Calculated properties

Li2Ge2O5 (Ccc2), F on O's site
functional: the study of a defect in HSE06 (on r2SCAN+rVV10's structures)
HSE06 donor transition level of the dopant below the conduction-band minimum: 1.31 eV
HSE06 defect acceptor level above the VBM: 4.05 eV
min(ET − EV, EC − ET) for the deepest defect level in HSE06: 1.31 eV

Lu2O13Zr5 (I-4m2), O-site F (F_O)
functional: the study of a defect in HSE06 (with r2SCAN+rVV10's lattice and size correction)
HSE06 donor transition level of the dopant below the conduction-band minimum: 0.28 eV
min(ET − EV, EC − ET) for the deepest defect level in HSE06: 0.28 eV

Al2MoO16Tl2W3 (P3m1), O-site F (F_O)
functional: the study of a defect in HSE06 (with r2SCAN+rVV10's lattice and size correction)
HSE06 donor transition level of the dopant below the conduction-band minimum: 1.99 eV
HSE06 defect acceptor level above the VBM: 4.48 eV
min(ET − EV, EC − ET) for the deepest defect level in HSE06: 1.99 eV

AlBiO6Te (P312), O-site F (F_O)
functional: the study of a defect in HSE06 (on r2SCAN's structures)
HSE06 donor transition level of the dopant below the conduction-band minimum: 1.59 eV
HSE06 defect acceptor level above the VBM: 2.29 eV
min(ET − EV, EC − ET) for the deepest defect level in HSE06: 1.59 eV

AsBe2N3 (Cmc2_1), Be-site Al (Al_Be)
functional: the study of a defect in HSE06 (with r2SCAN's lattice and size correction)
HSE06 donor transition level of the dopant below the conduction-band minimum: 1.43 eV
HSE06 defect acceptor level above the VBM: 3.71 eV
min(ET − EV, EC − ET) for the deepest defect level in HSE06: 1.43 eV

F12HgLi2Sn2 (R-3), Li-site Mg (Mg_Li)
functional: a hydrogen-like model (on r2SCAN+rVV10's band mass)
remark: a hydrogen-like estimate
HSE06 donor transition level of the dopant below the conduction-band minimum: 0.15 eV
min(ET − EV, EC − ET) for the deepest defect level in HSE06: 0.15 eV

AlNaO2 (I-42d), O-site F (F_O)
functional: a hydrogen-like model (on r2SCAN's band mass)
remark: a hydrogen-like estimate
HSE06 donor transition level of the dopant below the conduction-band minimum: 0.15 eV
min(ET − EV, EC − ET) for the deepest defect level in HSE06: 0.15 eV

NdGeSbO6 (P312), F on O's site
functional: the study of a defect in HSE06 (on r2SCAN's structures)
remark: 4f levels left out
HSE06 donor transition level of the dopant below the conduction-band minimum: 1.11 eV
HSE06 defect acceptor level above the VBM: 4.38 eV
min(ET − EV, EC − ET) for the deepest defect level in HSE06: 1.11 eV